Computed values

formula & symmetry & system & method & remark & result \\
\hline
N on O's site in amorphous In-Zn oxide (In:Zn = 1:1) & - & charge 0, with N bonded to Zn at 1.96 Å, Zn at 1.98 Å, Zn at 2.05 Å, In at 2.09 Å & DFT (r2SCAN) & a learned potential made the glass & net atomic charge of that N from Bader analysis -1.21 e \\
ZnSe & F-43m & interstitial Cu at the intrinsic stacking fault on (111), charge +1 & PBEsol on r²SCAN geometries & not checked against measurements & minimum segregation energy over sites in the planar fault, for the side of the polar fault on which the defect has the lower energy, negative if bound to the fault 0.034 eV; dopant segregation energy at the most favorable site near the fault, taken from the side of the polar fault with the lower dopant energy, negative values meaning segregation is favored -0.002 eV \\
layered hexagonal phase of GaN with a boron cation fraction of 2.08%, constrained to stay flat & - & stress-free, Ga$_{47}$BN$_{48}$ SQS supercell, one configuration & HSE06 on r²SCAN+rVV10 geometries & not checked against measurements & E$_{VBM}$ − E$_{VBM}$(wurtzite), aligned at the anions 0.40 eV; CBM relative to wurtzite CBM (aligned at the anions) -0.08 eV \\
amorphous In-Ga oxide (In:Ga = 1:1) & - & O atom (bonded to 1 In and 3 Ga; 3.44 Å from the defect) at interstitial H (charge -1; as H on metal; nearest metals In at 1.9 Å, In at 2.0 Å, Ga at 2.6 Å, In at 2.9 Å and Ga at 3.4 Å) & HSE06 on r²SCAN geometries & such values missed their lab check; a learned potential made the glass; usually not the lowest form at this charge; includes a lasting rearrangement of the glass & ¹⁷O QCC (C_Q) -2.22 MHz \\
zinc-blende SiGe & - & Si monovacancy, chemically ordered alloy, total spin moment of 2 μ_B in the -2 charge state and 1 μ_B in the -3 charge state & HISS & the spin is unsure; one charge would lose its carrier to a band; such values missed their lab check & structural relaxation energy of the q = -2 state from the atomic positions of the q = -3 state 0.18 eV; HR factor, q = -2, starting at the q = -3 geometry 15; effective vibrational quantum ħΩ at charge -2 along the generalized coordinate Q between charge states -2 and -3 13 meV; structural relaxation energy of the q = -3 state from the atomic positions of the q = -2 state 0.18 eV; HR factor, q = -3, starting at the q = -2 geometry 14; effective vibrational quantum ħΩ at charge -3 along the generalized coordinate Q between charge states -2 and -3 13 meV \\
RuTi & No. 221 & vacancy-assisted Cu migration, on the Ru sublattice, in a pair with one Ru vacancy & DFT (r2SCAN) & not checked against measurements & solute–vacancy binding energy (positive = attractive) 0.04 eV \\
amorphous HfO$_2$ surface with OH at an areal density of 6.7 nm⁻² & - & Hf atom (bonded to 4 Cl, and to 2 O of the surface) of intact adsorbed HfCl4, coverage = 0.84/nm2 & PBEsol ΔSCF on r²SCAN+rVV10 geometries & its lab check passed, but had no case like this; one small patch, and a learned potential made the glass; less sure for a transition metal in a compound & ΔBE(Hf 4f7/2) vs. the substrate peak 1.12 eV \\
vanadium disilicide & No. 180 & interstitial B atom & RPBE & not checked against measurements & formation energy relative to the most stable B site in the extreme V-rich limit, where a native defect has zero formation energy 0.81 eV; formation energy relative to the most stable B site in the extreme Si-rich limit, where a native defect has zero formation energy 0.00 eV; formation energy above that of the most favorable B site, for chemical potentials at the middle of their allowed range 0.00 eV \\
nitrided SiO2 on Si(001) & - & added Se atom (bonded to 2 Si at 2.22 Å with an angle of 105°; 2.1 Å into the amorphous SiO2 from the interface) at an N dangling bond (backed by two Si) with Se in place of the N (charge 0; 2.1 Å into the amorphous SiO2 from the interface) in a stack & r²SCAN ΔSCF on HSE06 geometries & atoms' shifts narrowly missed their lab check; one small model of the interface & difference of the Se 3d binding energy from that of gaseous H2Se (the solid's counted from the valence band maximum of Si, and the gas's from the vacuum level) -7.96 eV \\
gadolinium-doped zinc blende Al$_{0.83}$Sc$_{0.17}$N, 12.5 at.% on the cation sublattice & - & stress-free, Al$_{34}$Sc$_8$Gd$_6$N$_{48}$ SQS supercell, one configuration & DFT (r2SCAN) & not checked against measurements & E − E$_{wz}$ 93.2 meV per formula unit \\
porous carbon-doped oxide (SiCOH) with a methyl-to-silicon ratio of 2:3 (Si$_{27}$C$_{18}$O$_{45}$H$_{54}$ supercell) & - & one N2 molecule, closest guest–host pair N···H at 2.90 Å, in one cell's bottleneck centred 2.87 Å from the nearest atom of the glass without the guest & r²SCAN on r²SCAN+rVV10 geometries & not checked against measurements; the glass is a bond-switching model; a lower path may be missing; the top is approximate, as no saddle converged & activation energy for permeation, from the gas phase to the top of the easiest path through the glass -0.02 eV; migration barrier from the lowest-energy site to the highest saddle point on the most favorable path through the glass 0.02 eV \\
β-Si$_3$N$_4$(0001) slab with 6.0 NH$_2$ and 6.0 NH surface sites per nm² & - & reaction N-SiH3* + N → N-SiH2* + NH (hydrogen abstraction by a radical; following N-H* + SiH3(NiPr2) → N-SiH3* + HNiPr2; the grafted Si is bonded to one NH of the surface), computational cell spanning 1.50 nm^2 & r²SCAN+rVV10 & - & TS bond length of the new N-H bond 1.32 Å; TS bond length of the scissile Si-H bond 1.75 Å; lower limit on ν$_i$ of the TS imaginary mode 1278 1/cm \\
nitrogen substituting for oxygen in amorphous indium gallium zinc oxide (In:Ga:Zn = 1:2:1) & - & on a host O site, original nearest neighbours Ga (1.82 Å), Ga (1.90 Å) and In (2.20 Å) & DD-PBE0 & a learned potential made the glass; not checked against measurements, and a related check on crystals missed; a single hole may be bound too weakly; one site in one model & effective electron correlation energy (U) -0.03 eV \\
asymmetric 60° grain boundary (0 -1 3)/(3 -2 3) in D023 Al3Zr & - & - & DFT (PBEsol) & not checked against measurements & GB energy 1.11 J/m² \\
2H-aluminium nitride & - & P substituting for Al, charge -1, spin 1/2, about Cs symmetry, nucleus: Al with 4 N at 1.87 to 1.90 Å, 5.81 Å from the atom with the most spin, mean of 2 alike & hybrid DFT (HSE06) & this charge is never the stable one; rough, as it's sensitive to the k-mesh; the isotropic part lacks core polarization & a$_{iso}$(²⁷Al) 6.60 MHz; axial hyperfine coupling constant b of ²⁷Al with A∥ = a + 2b 0.22 MHz \\
reaction 2 [Al(N(CH3)2)3]2(g) + TiI4(g) → TiAl2(s) + 2 Al(N(CH3)2)I2(g) + 10 CH3NCH2(g) + 5 H2(g) & - & - & ωB97M(2) with measured sublimation enthalpies and rev-vdW-DF2's formation energy of the solid & the same calculation in ωB97M-V missed its lab check & ΔH$_r$ at 298 K 16.78 eV \\
bare TiN(100) surface & - & surface Ti atom (bonded to 5 N, and to 2 C of the adsorbate; 0.1 Å below the adsorbate-free surface's top heavy atom) beside intact adsorbed thiophene, coverage = 0.86/nm2 & r²SCAN on r²SCAN+rVV10 geometries & - & Bader atomic charge q(Ti) in the electronic ground state 1.84 e; QTAIM charge of Ti in the presence of the core hole, including the hole's charge 1.47 e \\
α-PbO2-type TiO2 with 6 Hf for Ti in 8 formula units & - & one quasi-random cell, stress-free & r²SCAN+rVV10 & this method missed its lab check; these methods wrongly put other TiO2 phases below rutile; the α-PbO2-type cell's phonons weren't tested & ΔE vs. rutile -64.8 meV per formula unit \\
amorphous InGaZnO$_4$ quenched at 3 K/ps & - & O atom (neighbours Ga at 1.83 Å (which has 4 O), In at 2.07 Å (5 O), Zn at 2.31 Å (5 O); 2.54 Å from the defect) at interstitial H (charge -1; as H on metal; nearest metals Zn at 1.6 Å, Zn at 1.8 Å, Ga at 2.8 Å, Ga at 3.0 Å and In at 3.1 Å) & DFT (r2SCAN) & such values missed their lab check; a learned potential made the glass; usually not the lowest form at this charge & ¹⁷O QCC (C_Q) -4.82 MHz; asymmetry η$_Q$ of the quadrupole coupling tensor 0.86 \\
gas-phase dissociative electron attachment e⁻ + Al(vinyl) → Al⁻ + C2H3 & - & - & PBE0-D3(BJ)//ωB97X-D3(BJ) & not checked against measurements & E$_{th}$ (thermochemical, 0 K) 2.79 eV \\
the gas-phase reaction InF2 → InF + F & - & - & CCSD(T)//PBE0-D3(BJ) & not checked against measurements & bond-breaking enthalpy at 298 K 235.3 kJ mol⁻¹ \\
Si(100)-(2×1) with the dangling bond of each dimer atom saturated by H & - & band of the bend of CH bonded to two C and Hf (mixed with the C-C stretch of CH bonded to two C and Hf; the highest in wavenumber of 6 such; 2 modes per cell) at the reacting site after the step Si-H* + HfCp(NMe2)3 → Si-Hf(C5H5)(NMe2)2* + HNMe2, slab model with a cell area of 1.2 nm² & DFT (PBEsol) & the product may have lower forms & intensity-weighted centroid of the harmonic frequencies 1424 1/cm \\
N on O's site in amorphous In-Ga-Zn oxide (In:Ga:Zn = 2:3:1) & - & at an O site originally bonded to Ga at 1.87 Å, In at 2.12 Å, In at 2.14 Å, Fermi level at the conduction band minimum, against ½N2 and ½O2 & DFT (r2SCAN) & a learned potential made the glass; not checked against measurements, and a related check on crystals missed; a single hole may be bound too weakly; one site in one model & E$_f$ (q = 0) 4.59 eV \\
wet-chemical oxidation of SiGe by aqueous peracetic acid as modeled at the Ge-H bond of the Ge(SiH$_3$)$_3$-H cluster & - & 3 additional explicit water molecules, 1 M etchant, single-step oxidation & ωB97M-V/C-PCM//B3LYP-D4 & this method missed its lab check; the change with temperature is unreliable; B3LYP-D4 and ωB97M-V disagree, so the saddle may be misplaced; probably too high, as this functional overestimates saddles with a long O-O bond; ωB97M-V's barriers for Ge and SiGe are far above those from measured etch rates & decadic logarithm of the Eyring–Polanyi rate per bond in s⁻¹ at 80 °C with etchant at 1 mol dm⁻³ -9.0 \\
solid Ru(tmeda)(acac)2 & - & molecular crystal, SG P$\bar{1}$, 2 f.u./primitive cell & r²SCAN-D4//rev-vdW-DF2 & the same calculation in rev-vdW-DF2 missed its lab check on differences between like compounds & E$_{sub}$ (no ZPE or thermal corrections) 121.5 kJ mol⁻¹; sublimation enthalpy at 298 K, estimated as the static lattice energy magnitude minus 2RT 116.5 kJ mol⁻¹; D4 term of the sublimation energy excluding zero-point and thermal effects 81.8 kJ mol⁻¹ \\
Au(100) surface carrying 11.9 adsorbed bromine atoms per nm², with no termination before adsorption & - & removal of one surface atom as AuBr(g), in-plane supercell area: 1.34 nm2 & rev-vdW-DF2//r²SCAN+rVV10 & not checked against measurements; a rebuilt layer, which a real surface needn't reach; an upper bound & ΔE$_{rem}$ (minimum over sites found, any ligands supplied by the surface) 2.13 eV \\
the reaction cyclo[C(C(CH)(CH2))CCHC(CH3)CHCH]* → cyclo[C(C(CH)(CH2))CCHC(CH2)CHCH]* + H* on Ru(10-15) & - & - & optB88-vdW//rev-vdW-DF2 & not checked against measurements & surface reaction energy ΔE, each adsorbate in its own cell -0.34 eV \\
splitting of SiF$_3$–CH$_3$ (a cluster mimicking low-k organosilica) at the Si–C bond by OH⁻ under aqueous conditions & - & 4 additional explicit water molecules, 1 M etchant, associative mechanism & ωB97M-V/SMD//B3LYP-D4 & this method missed its lab check & gas-phase electronic energy component of the Gibbs free energy of activation at 25 °C 190.1 kJ mol⁻¹; continuum solvation correction ΔΔG_solv to the free-energy barrier at 25 °C -36.0 kJ mol⁻¹; zero-point correction to the Gibbs free energy barrier at 25 °C -16.7 kJ mol⁻¹; ΔH‡_thermal (25 °C, excl. ZPE) 0.1 kJ mol⁻¹; −TΔS contribution to ΔG‡ at 25 °C -0.6 kJ mol⁻¹ \\
gas-phase ion-pair formation e⁻ + GeCl3(acac) → GeCl2(acac)⁺ + Cl⁻ + e⁻ & - & acac: acetylacetonato & PBE0-D3(BJ)//ωB97X-D3(BJ) & not checked against measurements & E$_{th}$ (thermochemical, 0 K) 5.81 eV \\
amorphous SiO$_2$ slab terminated with OH at an areal density of 4.1 nm⁻² & - & etch step (*O)2SiF2 + HF(g) + iPrOH(g) → (*O)SiF3 + *OH + CH3(CH(CH3)(OH))(g) (HF breaking the Si-O back bond, with iPrOH as the proton's relay; once the site has reacted with 1 HF), site: Si, initial bonds: F 1.57 Å, F 1.58 Å, O 1.60 Å, O 1.61 Å, bond broken: 1.61 Å, cell area: 1.45 nm² & transition-state theory on HSE06-D3(BJ)//r²SCAN+rVV10 with a ωB97M-V cluster correction & r2SCAN+rVV10 missed its lab check on barriers; one patch of a glass that a learned potential made; one site of one small amorphous model; the products lie above the transition state; the surface is metastable, as it has a lower form & log10(k/s⁻¹) for barrier crossing from the adsorbed state at 25 °C 5.0; log10(k/s⁻¹) for barrier crossing from the adsorbed state at 250 °C 8.4; log10(k/s⁻¹) for barrier crossing from the adsorbed state at 600 °C 10.3 \\
isolated slab with 8 metal-atom layers built from bulk P21/c Hf$_{0.5}$Zr$_{0.5}$O$_2$ in the (011) orientation & - & Hf and Zr ordered on alternate planes, bare 1×2 slab & r²SCAN+rVV10 & not checked against measurements & average cation Bader charge in cation layer 1 from the surface (averaged over both surfaces) 2.59 e; average cation Bader charge in cation layer 2 from the surface (averaged over both surfaces) 2.65 e; average cation Bader charge in cation layer 3 from the surface (averaged over both surfaces) 2.66 e; average cation Bader charge in cation layer 4 from the surface (averaged over both surfaces) 2.66 e \\
In$_2$O$_3$ (space group Ia-3) with 6.25% of the In atoms replaced by Y (1.9×10²¹ cm⁻³) & - & charge-neutral periodic doping, site bonded to 6 oxygen atoms, cell fixed to the undoped r2SCAN lattice, dopant site symmetry 2, no spin-orbit interaction & LAK on r²SCAN geometries & not checked against measurements; another form is close in energy, and other methods may prefer it & v$_{doped}$/v$_{undoped}$ (conduction band velocity, supercell folding corrected, at the filling level for one electron per dopant) 0.99; conduction-band spectral weight after unfolding, at the energy one electron per impurity atom would reach 95 %; contribution of yttrium orbitals to the conduction band at the hypothetical Fermi surface for one electron per dopant 1.4 %; contribution of the replaced host atom to the conduction band before doping, at the Fermi level for one electron per dopant 3.4 % \\